First-principles data

When trigonal C₂GeSi [P3m1, #156] is calculated with PBE, the electron effective mass m* is 0.33 m₀.
When orthorhombic Mo₃Te₈W [Imm2, #44] (ε_biax = +2% in the (010) plane) is calculated with PBE (remark: doubtful), the electron effective mass m* is 0.79 m₀.
When rhombohedral Cd₅S₃Se₂ [R3m, #160] is calculated with r²SCAN+rVV10, the electron effective mass m* is 0.12 m₀.
We ran r2SCAN on trigonal AlInLaN₃ [P3m1, #156] and found that its electron effective mass m* is 0.51 m₀.
We ran r2SCAN on AgLi3Se2 [R-3m] and found that its electron effective mass m* is 0.48 m₀.
When orthorhombic Ge₂SSe [Pmn2₁, #31] is calculated with optB88-vdW, the electron effective mass m* is 0.31 m₀.
We ran r2SCAN on monoclinic Ag₂GaInO₄ [C2/m, #12] and found that its electron effective mass m* is 0.32 m₀.
We ran PBE on rhombohedral AlGaO₆Sc₂ [R3, #146] and found that its electron effective mass m* is 0.61 m₀.
We ran mBJ on tetragonal O₆Pb₂SiTi [P4/mmm, #123] (remark: doubtful) and found that its electron effective mass m* is 1.89 m₀.
When rhombohedral boron trioxide [R3̄c, #167] (ε_biax = +2% in the (0001) plane) is calculated with r²SCAN+rVV10, the electron effective mass m* is 0.64 m₀.
When orthorhombic HfO₄Sn [Cmmm, #65] (uniaxial [010] strain of +1%) is calculated with rSCAN, the electron effective mass m* is 0.36 m₀.
When unstrained AgCl (Fm-3m) is measured, the electron mass is 0.43 m_e (polaron). We ran r2SCAN on rock-salt silver(I) chloride [Fm3̄m, #225] (ε_biax = +1.6% in the (111) plane) and found that its electron effective mass m* is 0.29 m₀.
When tetragonal CdSc₂Te₄ [I4̄, #82] is calculated with LDA, the electron effective mass m* is 0.81 m₀.
When orthorhombic chromous chloride [Pnn2, #34] (ε_biax = -0.8% in the (001) plane) is calculated with PBEsol (remark: doubtful: the result may have an error that comes from the set-up or the analysis), the electron effective mass m* is 2.11 m₀.
We ran PBEsol on tetragonal yttrium niobate [P4̄m2, #115] (remark: doubtful) and found that its electron effective mass m* is 0.58 m₀.
We ran PBE on rhombohedral InO₆Sc₃ [R3̄, #148] and found that its electron effective mass m* is 0.55 m₀.
When orthorhombic O₆Pb₂SnZr [Pmm2, #25] (ε_biax = -0.5% in the (001) plane) is calculated with optB88-vdW, the electron effective mass m* is 0.49 m₀.
We ran TPSS on rhombohedral Li₂NbO₆Ta [R3̄, #148] and found that its electron effective mass m* is 0.62 m₀.
When SnGe3O4 [Pm] is calculated with r2SCAN, the electron effective mass m* is 0.54 m₀.
When trigonal HfS₈Sn₂Zr [P3m1, #156] (ε_biax = +0.8% in the (0001) plane) is calculated with PBE+D3(BJ), the electron effective mass m* is 0.65 m₀.
We ran LDA on rhombohedral MgO₅Zn₄ [R3m, #160] (ε_biax = +3% in the (0001) plane) and found that its electron effective mass m* is 0.14 m₀.
When Si3N4 (amorphous) is measured, the electron mass is 0.5 m_e (film, approximate value). When alpha-Si3N4 [P31c] (+1% biaxial strain in the (0001) plane, other dimensions held) is calculated with PBE, the electron effective mass m* is 0.58 m₀.
We ran LDA on Ca3NP [Pm-3m] and found that its electron effective mass m* is 0.26 m₀.
When trigonal CdS₂Zn [P3m1, #156] (under an applied pressure of 6 GPa) is calculated with PBE+D3+SOC, the electron effective mass m* is 0.17 m₀.
We ran PBE on tetragonal La₃N₃O₄Ti₂ [I4̄m2, #119] and found that its electron effective mass m* is 0.42 m₀.
We ran PBEsol on rhombohedral Ca₂O₆SnZr [R3m, #160] and found that its electron effective mass m* is 0.42 m₀.
We ran PBEsol on LiGaHf2O6 [Pmm2] (on the lattice of LiInHf2O6) and found that its electron effective mass m* is 0.62 m₀.
We ran r2SCAN on orthorhombic S₅Ta₂ [Pmmn, #59] and found that its electron effective mass m* is 0.76 m₀.
When PbSrTi2O6 [Pmm2] is calculated with PBE (remark: doubtful), the electron effective mass m* is 0.95 m₀.
When monoclinic CO₄Si [C2, #5] is calculated with PBE, the electron effective mass m* is 3.54 m₀.
When TiSiC2 [R3m] is calculated with SCAN, the electron effective mass m* is 0.71 m₀.
We ran LDA on rhombohedral AlN₂Sc [R3̄m, #166] (ε_biax = -1% in the (0001) plane) and found that its electron effective mass m* is 0.31 m₀.